Calculations on Ca₃IrO₆ (P2₁/c) with r²SCAN yield a size of the spin moment per iridium atom with spin-orbit interaction included of 1.10 μB and a size of the spin moment per oxygen atom with spin-orbit interaction included of 0.16 μB.

With r²SCAN, we obtain for NiPd₅Au₆ (Immm) a size of the spin moment per nickel atom with spin-orbit interaction included of 1.07 μB.

With r²SCAN, we obtain for Fe₃InSnS₂ (R-3m) a size of the spin moment per iron atom with spin-orbit interaction included of 2.47 μB and a net spin magnetic moment including spin–orbit interaction of 7.03 μB per formula unit.

Calculations on GdOsB4 (Pbam) with r²SCAN yield a size of the spin moment per gadolinium atom with spin-orbit interaction included of 6.90 μB.

Calculations on ScCm₂TaO₇ (Imma) with r²SCAN yield a Cm spin moment magnitude (with SOC) of 6.15 μB.

With r2SCAN+rVV10, we obtain for Rb₂Sc₂NpSe₆ (C2/m) a size of the spin moment per neptunium atom with spin-orbit interaction included of 2.87 μB.

With r2SCAN+rVV10, we obtain for K2Y2NpSe6 (C2/m) a size of the spin moment per neptunium atom with spin-orbit interaction included of 2.89 μB.

Calculations on TlRhF₅ (C2/c) with r²SCAN yield a size of the spin moment per rhodium atom with spin-orbit interaction included of 0.54 μB.